Computed values

According to HSE06 hybrid DFT, the point defect Se_{Sn} in SnSr2O4 [#138] (1/4 substitution) has an a-axis lattice constant of 5.757 Å, a lattice parameter c of 12.44 Å, an average distance from the impurity site to the 6 nearest atoms of 2.027 Å and a ΔV_atom/V_atom of -0.681 %.